Computed values

With r²SCAN, we obtain for a (1 0 0) slab of Sn3RhLa (I4mm) (slab thickness = 7.1 Å) a work function of 4.09 eV.
With LDA, we obtain for the (110) surface of Mo5Pt4 (I4/mmm) (17.7 Å film) a density of states within about 0.2 eV of the Fermi level of 0.920 states/eV per atom.
Calculations on a (1 1 0) slab of CuPd2Hf (P4/mmm) (slab thickness = 9.4 Å) with r2SCAN+rVV10+SOC (remark: doubtful) yield a density of states within about 0.2 eV of the Fermi level of 0.375 states/eV per atom.
Calculations on Ti_{V} in VCoO4 (C2/m) (1 out of 6) with HSE06 (remark: doubtful) yield a calculated widest gap near the Fermi level of 2.177 eV.
With HSE06, we obtain for Mo2WTaGe4Si4 (Imm2) a volume of 14.4 Å³/atom.
With HSE06, we obtain for V_{O}× in MgAs2O6 (P-31m) (27-atom supercell, elemental reference states) (remark: doubtful: it includes the strain energy of another functional's geometry) a defect formation energy of 4.18 eV.
With r²SCAN, we obtain for Si_{Al} (3-fold site) in Al2La3I2 (P-1) (1 out of 8) a substitution energy of -0.68 eV.
Calculations on V_{Nb}× (site 1 of 3) in ZnIr4Nb5 (P4/mmm) (40-atom supercell, elemental reference states) with PBEsol yield a defect formation energy of 2.61 eV.
With r²SCAN, we obtain for FeMgF4 (C2/c) an energy of formation of -3.04 eV/atom.
With PBEsol, we obtain for VCsS2 (C2/c) (remark: without LO-TO splitting) a top optical phonon of 464 cm-1.
With N12, we obtain for As substituting for N (site 2 of 3) in ScIn5N6 (P31m) (1 in 18) a substitution energy of 1.15 eV.
With WC, we obtain for a (010) film of CrRh2 (about 14 Å thick ({10-10} on the underlying hexagonal axes)) a density of states within about 0.2 eV of the Fermi level of 1.346 states/eV per atom.
With PET-OMat-S (machine-learned potential), we obtain for P_{Ga}× (next to 4 As) in Al5Ga2PAs6 (Cm) (28-atom supercell, elemental reference states) a defect formation energy of 2.27 eV.
Calculations on ZrGe5N8 (I-4) with HSE06 yield a density of 5.622 g/cm³, a mean distance to the nearest neighbour of 1.851 Å, a lattice constant a of 6.955 Å, a lattice constant c of 6.917 Å, a mean distance from Zr to its 8 nearest neighbours of 2.631 Å and a mean distance from Ge to its 8 nearest neighbours of 2.529 Å.
With PET-OMAD-S (machine-learned potential), we obtain for Pt2CaGeSi (P4/nmm) a volume of 17.8 Å³/atom.
Calculations on a (1 0 0) slab of Cd3Mg2S3Se2 (Imm2) (slab thickness = 4.2 Å) with PBEsol yield an electron affinity of 3.66 eV.